First-principles data

elementary sulfur diffusion step from O to O past Si⁴⁺ at the interface of SiO2 with (001)-oriented silicon (structural model A, site 21, Si-O-Si bridges of 144° and 139°) / HSE06 / migration barrier 1.12 eV
oxygen on W(110), after 30 L of O2 at 400 K / kinetic Monte Carlo on the mean of r²SCAN and BEEF-vdW / oxygen coverage 0.75 ML
Σ11(332) Mo GB with S inserted interstitially at position 2 / PET-MAD (a learned potential) / segregation energy per defect -2.04 eV / excess volume 0.659 Å
W Σ19(116) GB with B_i at site 2 / r²SCAN (our DFT code, on a learned potential's structure, grain ang: 16, mesh ang: 32, relaxed ang: 10) / segregation energy per defect -3.87 eV / boundary energy 0.79 J/m²
O adsorbed on monolayer Pt on Cu/Pd(111) under +0.4% strain / BEEF-vdW (VASP, free layers: 2, k points: 12, layers: 4) / O adsorption energy at 1/4 ML -0.81 eV
chemisorbed O on 1 ML Cu/Rh(111) strained by +3% / the mean of r²SCAN and BEEF-vdW / O adsorption energy at 1/4 ML -2.02 eV / O adsorption energy from 1/4 to 1/2 ML -1.03 eV / O adsorption energy from 1/2 to 1 ML 0.35 eV / change in work function at 1/4 ML 0.92 eV / upright O vibration at 1/4 ML 391 cm⁻¹ / energy of swapping the top two layers under oxygen 0.071 eV/atom
S_Si at the a-Ti0.50Si0.50/Si contact (plane 3, site 2, 4 Si neighbours, sample 21) / HSE06+SOC / segregation energy from the bulk -1.72 eV / shift of the electron barrier -0.645 eV
Σ5(310) copper grain boundary in its second configuration with carbon in interstice 2 and oxygen replacing the host atom at the spacious site / PET-MAD (a learned potential) / segregation energy per defect -0.69 eV / boundary energy 0.18 J/m² / excess volume 0.995 Å
formation of H3Ge–SiHBr–OH from SiHBr and H3Ge–OH by insertion / MP2 (PySCF) / reaction energy -286.55 kJ/mol
O/Ru(0001) after exposure to 1000 L of O2 at 250 K / PET-MAD (a learned potential) / adsorption energy of the last O atoms -2.10 eV / mean O adsorption energy -3.04 eV
B hopping along O-Si⁴⁺-O in amorphous SiO2 with an oxygen vacancy (around 126: Si-O-Si 162° and 131°) / r²SCAN (VASP, relaxed, arrangements: 3, test path: True) / migration barrier 2.45 eV
B for Si in plane 4 (site 2, with 4 Si as neighbours) at a contact of amorphous Ti0.50Si0.50 on Si, sample 10 / r²SCAN (our DFT code, on VASP's structure) / segregation energy from the bulk -0.31 eV / shift of the electron barrier 0.790 eV
chemisorbed oxygen on Ni(111) / the mean of r²SCAN and BEEF-vdW / O adsorption energy at 1/4 ML -2.38 eV / O adsorption energy from 1/4 to 1/2 ML -1.38 eV / O adsorption energy from 1/2 to 1 ML 0.18 eV / change in work function at 1/4 ML 0.91 eV / upright O vibration at 1/4 ML 510 cm⁻¹ / energy of swapping the top two layers under oxygen 0.00 eV/atom
a-Ti0.50(Si,Ge)0.50/Si0.5Ge0.5 interface model 2 with P_Ge in plane 2 (site 1, first shell of 2 Ge and 2 Si) / r²SCAN (our DFT code, on VASP's structure) / segregation energy from the bulk -0.43 eV / shift of the electron barrier -0.106 eV
a Σ5(210) grain boundary in Rh with S in hole 1 / r2SCAN / segregation energy per defect -1.95 eV / boundary energy -0.46 J/m² / excess volume 0.841 Å / specific resistance 0.542 fΩ m²
O_ads on Pt(111) covered with one monolayer of Rh and then dosed with 1000 L of O2 at 400 K / BEEF-vdW (VASP) / adsorption energy of the last O atoms -1.44 eV / mean O adsorption energy -1.83 eV